First-principles data

Ga₂Ni₂ScLa [P3̄m1] / SG4 / electronic density of states near the Fermi level (within about 0.2 eV): 0.897 states/eV per atom
RhIr [Pmmn] / LDA (VWN) / electronic density of states near the Fermi level (within about 0.2 eV): 1.097 states/eV per atom
(101̄0)-oriented Mo₃V₂Nb₄ surface [P3̄m1], 7.8 Å film / r2SCAN+SOC / electronic density of states near the Fermi level (within about 0.2 eV): 1.065 states/eV per atom
(101̄0)-oriented Zn₃Pd₂Sc₃ surface [P6̄2m], 17.9 Å film / r2SCAN+D3(BJ) / electronic density of states near the Fermi level (within about 0.2 eV): 0.709 states/eV per atom
AlPd₂Sr₂ [Fdd2] / optB88-vdW / electronic density of states near the Fermi level (within about 0.2 eV): 0.539 states/eV per atom
(101̄0)-oriented InPdSr surface [P6̄2m], 19.6 Å film / LDA (remark: doubtful) / electronic density of states near the Fermi level (within about 0.2 eV): 0.566 states/eV per atom
(001)-oriented ZnSc₂N surface [Cmcm], 4.4 Å film / PBEsol / electronic density of states near the Fermi level (within about 0.2 eV): 0.831 states/eV per atom
AgCu9 [C2/m], (100) surface, 12.1 Å film / r2SCAN+D4 / electronic density of states near the Fermi level (within about 0.2 eV): 0.312 states/eV per atom
In₂Ti₃ [R3̄m] / r2SCAN-L / electronic density of states near the Fermi level (within about 0.2 eV): 0.793 states/eV per atom / DOS spin polarization near E_F: -27.92 % / largest on-site spin moment: 0.768 μ_B
(101̄0)-oriented Al₃CrLa₃Ge₂ surface [P6̄2m], 6.2 Å film / PBEsol / electronic density of states near the Fermi level (within about 0.2 eV): 0.692 states/eV per atom / DOS spin polarization near E_F: -8.27 % / largest on-site spin moment: 2.917 μ_B
(101)-oriented Co₂BaN₂ surface [I4/mcm], 7.5 Å film / vdW-DF2 / electronic density of states near the Fermi level (within about 0.2 eV): 0.505 states/eV per atom
RhCo2Ni [I4/mmm], (100) surface, 5.4 Å film / PBEsol / electronic density of states near the Fermi level (within about 0.2 eV): 1.637 states/eV per atom / DOS spin polarization near E_F: -73.53 % / largest on-site spin moment: 2.052 μ_B